## tetragonal InZn2AgSe4 (I-42m)
PBEsol results
electron effective mass m*: 0.05 m₀

## WNi2 (P6/mmm)
HSE06 results
remark: doubtful: it includes the strain energy of another functional's geometry
formation energy from the elements: 0.13 eV/atom

## tetragonal ZnPt4Ag3 (I4/mmm)
HSE12s results
mean density of states in a window of roughly ±0.2 eV centred on E_F: 0.283 states/eV per atom

## tetragonal Ni4Ca2SrBaSi4 (I4mm)
HSE06 results
mean density of states in a window of roughly ±0.4 eV centred on E_F: 0.503 states/eV per atom
Γ-point frequency of the computational cell's topmost phonon branch: 352.5 cm-1
E_mix (ref. BaCaNi2Si2 and SrCaNi2Si2, both P4mm): -2.810 meV atom⁻¹

## orthorhombic TiAg2Cs2Te4 (C222)
PBEsol results
lowest optical-branch frequency at the BZ center (negative for an imaginary mode): 34.81 cm-1

## Zr4AlAsN2 (P-6m2)
SCAN results
calculated E_g: 0.00 eV

## orthorhombic BiAl2SbO8 (Cmmm)
AFQMC results
cohesive energy E_c: 4.938 eV/atom

## Ir2PtCuAl4 (C222)
MACE-MPA-0 (machine-learned potential) results
mean atomic volume: 14.0 Å^3/atom

## hexagonal CuRbS (P63/mmc)
vdW-DF2 results
VRH shear modulus G: 21.56 GPa
modulus of elasticity (Hill average): 53.56 GPa
elastic modulus C11: 78.77 GPa
elastic modulus C12: 25.60 GPa
elastic modulus C13: 14.57 GPa

## monoclinic Zr2MoSe3Te3 (Cm)
HSE06 results
remark: not the ground state; doubtful: it includes the strain energy of another functional's geometry
formation energy from the elements: -0.93 eV/atom

## trigonal Ga6Se5S (P3m1), at p = 3 GPa
GW (G0W0@HSE06) results
calculated smallest direct gap: 2.377 eV

## Mg2AsP7 (P1)
PET-OMAD-S (machine-learned potential) results
remark: without LO-TO splitting
highest Γ-point phonon frequency: 465 cm-1

## HgN6 (C2), on the lattice of ZnN6
PBEsol results
remark: without LO-TO splitting
highest Γ-point phonon frequency: 2176 cm-1

## orthorhombic SnPb4S3TeSe (Imm2)
r2SCAN results
remark: doubtful: the cell and its end members may not have kept one structure
E_mix (ref. Pb4SnS3Se2 and Pb4SnS3Te2, both Imm2): 0.451 meV atom⁻¹

## Hf2Sn2SeS (P4mm)
r2SCAN results
mass per unit volume: 9.281 g/cm^3
avg. NN distance r_NN: 2.746 Å
lattice parameter along the a axis: 3.922 Å
length of lattice vector c: 8.205 Å
average of the 8 shortest interatomic distances from the Sn site: 2.910 Å

## orthorhombic TaCu3S2Te2 (Cmm2)
MS-PBEl results
calculated E_g: 1.32 eV